2H-aluminium nitride, carbon-for-aluminum substitution (CAl), [defect] = 1×10²⁰ cm⁻³, q = +1, ignoring scattering from mobile carriers; HSE06 (partly with r²SCAN force constants) + T-matrix and Boltzmann transport (remark: the same calculation in r2SCAN missed its lab check on dopants that give free carriers; the defect's scattering is probably a little low); average phonon-defect scattering rate at 2 THz due to force-constant changes only 0.051 ns⁻¹; average phonon-defect scattering rate at 3 THz due to force-constant changes only 0.38 ns⁻¹; average phonon-defect scattering rate at 4 THz due to force-constant changes only 1.7 ns⁻¹; average phonon-defect scattering rate at 6 THz due to force-constant changes only 14 ns⁻¹; average phonon-defect scattering rate at 8 THz due to force-constant changes only 67 ns⁻¹; average phonon-defect scattering rate at 12 THz due to force-constant changes only 80 ns⁻¹
monoclinic zirconium oxide, antimony-for-zirconium substitution (SbZr), [defect] = 1×10²⁰ cm⁻³, q = +1, ignoring scattering from mobile carriers; HSE06 (partly with r²SCAN force constants) + T-matrix and Boltzmann transport (remark: the same calculation in r2SCAN missed its lab check on dopants that give free carriers; the defect's scattering is probably a little low; the host's anharmonic force constants fit less well than usual); average phonon-defect scattering rate at 1.5 THz due to force-constant changes only 6.3 ns⁻¹; average phonon-defect scattering rate at 2 THz due to force-constant changes only 39 ns⁻¹; average phonon-defect scattering rate at 3 THz due to force-constant changes only 68 ns⁻¹; average phonon-defect scattering rate at 4 THz due to force-constant changes only 52 ns⁻¹; average phonon-defect scattering rate at 6 THz due to force-constant changes only 60 ns⁻¹; average phonon-defect scattering rate at 8 THz due to force-constant changes only 84 ns⁻¹
alpha-Al2O3 [R-3c], Mn on Al's site, charge -1, 5 unpaired electrons, no free-carrier scattering, 1e20 defects/cm³; r²SCAN + T-matrix and Boltzmann transport (remark: this method missed its lab check on dopants that give free carriers; the defect's scattering is probably a little low; leaves out scattering by the defect's spin or reorientation); average phonon-defect scattering rate at 2 THz due to force-constant changes only 0.19 ns⁻¹; average phonon-defect scattering rate at 3 THz due to force-constant changes only 0.99 ns⁻¹; average phonon-defect scattering rate at 4 THz due to force-constant changes only 3.5 ns⁻¹; average phonon-defect scattering rate at 6 THz due to force-constant changes only 41 ns⁻¹; average phonon-defect scattering rate at 8 THz due to force-constant changes only 86 ns⁻¹; average phonon-defect scattering rate at 12 THz due to force-constant changes only 110 ns⁻¹
BN [F-43m], C on N's site, charge -1, no free-carrier scattering, 1e20 defects/cm³; r²SCAN + T-matrix and Boltzmann transport (remark: this method missed its lab check on dopants that give free carriers; the defect's scattering is probably a little low); average phonon-defect scattering rate at 3 THz due to force-constant changes only 0.00098 ns⁻¹; average phonon-defect scattering rate at 4 THz due to force-constant changes only 0.0039 ns⁻¹; average phonon-defect scattering rate at 6 THz due to force-constant changes only 0.027 ns⁻¹; average phonon-defect scattering rate at 8 THz due to force-constant changes only 0.092 ns⁻¹; average phonon-defect scattering rate at 12 THz due to force-constant changes only 0.47 ns⁻¹; average phonon-defect scattering rate at 16 THz due to force-constant changes only 2.5 ns⁻¹